Calculated properties

Within rMS-RPBEl, tetragonal CsKSe (space group #129) is found to have a formation energy of -1.1 eV per atom. ilmenite-type calcium stannate was studied in M08-SO, where its computed smallest direct gap equals 7.680 eV and its median energy of the optical transitions equals 13.71 eV. tetragonal La3V2O7 (space group #139) was studied in mBEEF (remark: not the ground state), where its density of states within about 0.4 eV of the Fermi level equals 0.296 states/eV per atom and its spin polarisation near the Fermi level equals 88.89 %. Within DFT-HSE06, C10HgMn2O10 (space group P-1) (+3% biaxial strain in the (010) plane) is found to have a computed smallest direct gap of 3.711 eV. cubic KP6 (space group #221) was studied in PET-OMAD-S (machine-learned potential) (remark: without LO-TO splitting), where its highest zone-center phonon frequency equals 493 cm⁻¹. rhombohedral V3W2 (space group #166) was studied in DFT-r2SCAN, where its density of states within about 0.2 eV of the Fermi level equals 1.053 states/eV per atom. hexagonal Sc3CoAl (space group #194) was studied in MACE-MPA-0 (machine-learned potential), where its elastic constant C44 equals 40.14 GPa, its Poisson's ratio (Hill average) equals 0.269, its longitudinal speed of sound in a polycrystal equals 5.683 km/s, its transverse speed of sound in a polycrystal equals 3.196 km/s and its elastic Debye temperature equals 390.7 K. Within DFT-HSE06, trigonal Cd4HgZnTe6 (space group #156) (+2% [0001] uniaxial strain) is found to have a mean transverse strain of -0.534 %. Mg4Rh2NiAu (space group R-3m) was studied in SevenNet-0 (machine-learned potential), where its shear modulus (Hill average) equals 27.31 GPa, its Young's modulus (Hill average) equals 75.52 GPa, its elastic constant C11 equals 165.2 GPa, its elastic constant C12 equals 87.29 GPa, its elastic constant C13 equals 71.84 GPa and its elastic constant C33 equals 173.6 GPa. Within PBE+U, monoclinic CoZn2Se2O9 (space group #11) is found to have a volume of 14 Å³ per atom. rhombohedral Hf4Mo (space group #166) was studied in SG4, where its elastic constant C33 equals 247.3 GPa, its elastic constant C44 equals 39.97 GPa, its Poisson's ratio (Hill average) equals 0.325, its longitudinal speed of sound in a polycrystal equals 3.831 km/s, its transverse speed of sound in a polycrystal equals 1.950 km/s and its elastic Debye temperature equals 239.5 K. Within DFT-HSE06, orthorhombic AuPd4In (space group #65) (remark: doubtful: it relaxed to a cell whose proportions differ from the given one's by over 8%) is found to have a computed band gap of 0.0 eV. Within DFT-PBEsol, cubic TaRuCoGa (space group #216) is found to have a net magnetic moment of 0.2 μB per atom. tetragonal Y2Co5Sb2 (space group #123) was studied in DFT-PBEsol, where its orbital moment of the most magnetic element equals 0.061 μB, its Poisson's ratio (Hill average) equals 0.388, its longitudinal speed of sound in a polycrystal equals 4.427 km/s, its transverse speed of sound in a polycrystal equals 1.896 km/s and its elastic Debye temperature equals 250.0 K. Within DFT (LDA), CrB-type manganese monoboride is found to have a density of states within about 0.2 eV of the Fermi level of 0.843 states/eV per atom, a mean Fermi velocity of 2.237 10⁵ m/s, a spin polarisation near the Fermi level of 29.94 % and a largest spin moment on one atom of 1.484 μB. Within DFT-PBEsol, monoclinic RbZn2Cl5 (space group #5) (remark: doubtful) is found to have a hole mass (harmonic mean over directions) of 1.650 m_e. orthorhombic RbTlLi2Cd2Te4 (space group #21) was studied in DFT-PBEsol, where its formation energy equals -0.7 eV per atom. tetragonal Mo4IrRhCu2 (space group #123) (biaxial ε∥ = -1.5%, (001) plane) was studied in PET-MAD-S 1.6 (machine-learned potential), where its energy relative to the unstrained cell equals 7.040 meV/atom and its mean in-plane stress, positive in tension equals -5.669 GPa. Within revTPSS, Cs2PtTeO6 (space group P-3m1) is found to have a mean electron effective mass of 4.46 electron masses. Within HSE06+D3, triclinic C2H6N10S2 (space group #2) is found to have a density of 1.819 g/cm³, a mean distance to the nearest neighbour of 1.249 Å, a lattice constant a of 5.447 Å, a lattice constant b of 5.819 Å, a lattice constant c of 7.141 Å and a mean distance from the S site to its first shell of neighbours of 1.699 Å. cubic TiNb15 (space group #221) (biaxial ε∥ = +2.4%, (110) plane) was studied in HISS, where its volume equals 18 Å³ per atom. orthorhombic BaSrGa2H10 (space group #44) was studied in DFT-PBEsol, where its computed smallest direct gap equals 2.991 eV. Sn3Ge5Pb6 (space group Cm) was studied in PET-MAD-S 1.6 (machine-learned potential), where its bulk modulus equals 44 GPa. Within HSE06+D3, monoclinic C2H4N2Se2 (space group #14) is found to have a volume of 14 Å³ per atom. Within AM05, LuNi2 Laves phase (space group Fd-3m) is found to have a density of states within about 0.2 eV of the Fermi level of 0.618 states/eV per atom. tetragonal Pt3Ni4Cu (space group #139) was studied in rVV10, where its density of states within about 0.2 eV of the Fermi level equals 1.539 states/eV per atom, its spin polarisation near the Fermi level equals -58.59 %, its shear modulus (Hill average) equals 75.86 GPa, its Young's modulus (Hill average) equals 201.4 GPa, its elastic constant C11 equals 272.9 GPa and its elastic constant C12 equals 160.6 GPa. Within DFT-PBEsol, tetragonal CoAg5 (space group #123) is found to have a volume of 16 Å³ per atom. Within HSE03, Pd2Pb (space group P63/mmc) is found to have a computed band gap of 0.0 eV. orthorhombic CaMg2Pt (space group #63) was studied in DFT (LDA) (remark: doubtful: it includes the strain energy of another functional's geometry), where its formation energy equals -0.6 eV per atom. Within DFT-PBEsol, Ti2NbCo4Ge4 (space group Immm) (+1.5% biaxial strain in the (010) plane) is found to have a volume of 14 Å³ per atom. Within DFT-HSE06, tetragonal VMnAl2 (space group #123) (biaxial ε∥ = +3%, (001) plane) is found to have a net magnetic moment of 0.9 μB per atom. Cd8Pb (space group I4/mmm) was studied in SevenNet-l3i5 (machine-learned potential), where its volume equals 24 Å³ per atom.